With r2SCAN+rVV10, we obtain for Ti-site co-substituted CaTiO₃ perovskite (1 Mg + 2 Nb, 8-f.u. cell) (lowest-energy config. found, stress σ = 0, s.g. P1) (remark: not checked against measurements) a ⟨Ca–X⟩ bond length of 2.455 Å, a d_min of Ca bonds of 2.284 Å, an effective coordination number (ECN) of calcium of 7.3, a max. Ca displacement from ideal site of 0.32 Å, a ⟨Ti–X⟩ bond length of 1.955 Å and a d_min of Ti bonds of 1.848 Å.
With r2SCAN+rVV10, we obtain for a (111) superlattice of perovskite CaTiO3 and CaHfO3 (1 and 1 cation planes in turn, stress-free, space group P21/c) (remark: not checked against measurements) a ⟨Ca–X⟩ bond length of 2.452 Å, a d_min of Ca bonds of 2.323 Å, an effective coordination number (ECN) of calcium of 7, a max. Ca displacement from ideal site of 0.28 Å, a ⟨Hf–X⟩ bond length of 2.069 Å and a d_min of Hf bonds of 2.067 Å.